First-principles data

calcite-type InBO3 [R-3c]
functional: hybrid DFT (HSE06)
theoretical direct band gap: 5.19 eV

trigonal F6 K2 Pd1 [P-3m1]
functional: r2SCANh
theoretical Eg: 3.85 eV

tetragonal Cd2 Si2 Sr1 [I4/mmm], compare: mixture
functional: DFT-PBE
equilibrium volume V0 (GGA-PBE): 22.97 Å³ per atom
energy of formation calculated with the PBE functional: -0.207 eV atom⁻¹

tetragonal Co4 Cr1 Ga2 Si1 [P4/mmm]
functional: DFT (r2SCAN)
incompressibility: 212 GPa

monoclinic Co1 K1 Li1 S2 [P2_1/c]
functional: DFT (r2SCAN)
maximum magnetic moment on an individual atom: 2.22 μB
Js: 0.00 T
FM stabilisation energy against the most favourable competing order: -117 meV per magnetic atom

monoclinic Bi2 Cl1 I1 Se2 [P2_1/m]
functional: r2SCAN+D3
formation energy from the elements: -0.63 eV atom⁻¹

monoclinic Ba1 O7 Si3 [C2]
functional: DFT (r2SCAN)
atomic volume: 13.9 Å³ per atom

trigonal Au2 In1 Na2 [P-3m1]
functional: DFT (r2SCAN)
magnetic moment per atom: 0.00 μB per atom

monoclinic Br5 La2 Na2 O2 [C2/m]
functional: DFT (r2SCAN)
atomic volume: 25.2 Å³ per atom

rhombohedral Cs2 O11 Ta4 [R-3m]
functional: DFT (r2SCAN)
crystal density: 5.63 g/cm³
energy above the convex hull of competing phases: 122 meV per atom
cohesive energy of the solid: 6.67 eV atom⁻¹

orthorhombic Ga2 Hg1 Lu1 Zr1 [Pmc2_1]
functional: DFT (r2SCAN)
magnetic moment per atom: 0.00 μB per atom

orthorhombic Cl4 V1 Zn1 [Pmc2_1]
functional: r2SCAN+U
formation energy from the elements: -1.41 eV atom⁻¹

Ce2Ir6B3 [Pmm2]
functional: DFT-PBE
crystal density: 15.35 g/cm³
energy above the convex hull of competing phases: 3 meV per atom
cohesive energy of the solid: 7.17 eV atom⁻¹
density of states at the Fermi level: 0.60 per eV per atom

orthorhombic YFeO3 [Pnma]
functional: r2SCAN+U
shear modulus μ: 90.9 GPa
Young modulus: 236 GPa

orthorhombic B8 Cl2 O11 [Cmc2_1]
functional: r2SCAN+rVV10
incompressibility: 97 GPa

trigonal Ce1 I6 Rb2 [P-3m1]
functional: r2SCAN+rVV10
atomic volume: 44.0 Å³ per atom